Simulation summary

Calculations on Ta2ZrC [No. 194] (at the lattice parameters of ZrW2C) with HSE yield a calculated energy band gap of 0.00 eV.
Calculations on β1-AlCu3 [No. 225] (+0.75% uniaxial deformation along [111]) with GGA-PBEsol (remark: without LO-TO splitting) yield a highest Γ-point phonon frequency of 299 cm^-1.